At the PET-OMat-S (machine-learned potential) level, intermetallic MnFe2Co2 (C2/m, #12) shows a lowest optical phonon at the zone centre (negative if imaginary) of 197.9 cm⁻¹.

According to GGA-PBE, intermetallic PtAgCu3 (R3m, #160) has a lowest optical phonon at the zone centre (negative if imaginary) of 47.83 cm⁻¹.

According to PET-OMat-S (machine-learned potential), CoPtGeSi (P21, #4) has a lowest optical phonon at the zone centre (negative if imaginary) of 68.64 cm⁻¹.

According to SevenNet-0+D3(BJ) (machine-learned potential), SiCO4 (C2221, #20) has a lowest optical phonon at the zone centre (negative if imaginary) of 94.06 cm⁻¹.

According to PET-OMat-S (machine-learned potential), intermetallic PdZnAl4 (I422, #97) has a lowest optical phonon at the zone centre (negative if imaginary) of 79.91 cm⁻¹.

According to GGA-PBE, the copper indium aluminum oxide Cu3In2AlO6 (C2/m, #12) has a lowest optical phonon at the zone centre (negative if imaginary) of 60.67 cm⁻¹.

At the GGA-PBEsol level, W6C5 (C2/m) shows a lowest optical phonon at the zone centre (negative if imaginary) of 101.5 cm⁻¹.

At the Stillinger-Weber (force field) level, CdHgSTe (R3m) shows a lowest optical phonon at the zone centre (negative if imaginary) of 55.75 cm⁻¹.

At the GGA-PBE level, intermetallic Sr2AgAuBi2 (P-6m2, #187) shows a lowest optical phonon at the zone centre (negative if imaginary) of -27.01 cm⁻¹.

At the GGA-PBEsol level, AuCuSn8 (C222) shows a lowest optical phonon at the zone centre (negative if imaginary) of 33.37 cm⁻¹.

According to GGA-PBE, CaInAl2As (P3m1) has a lowest optical phonon at the zone centre (negative if imaginary) of 51.32 cm⁻¹.

At the PET-OMat-S (machine-learned potential) level, half-Heusler TiNiSi shows a lowest optical phonon at the zone centre (negative if imaginary) of 292.8 cm⁻¹.